DFT results

PBEsol, for the best-conducting or the mean polarisation predicts that Rb<sub>20</sub>Ge<sub>5</sub>O<sub>4</sub> [I222, orthorhombic] (wavelength: 633, thickness: 10) has an E<sub>pl</sub> of the lowest plasmon mode (best-conducting or average polarization) of 1.70 eV.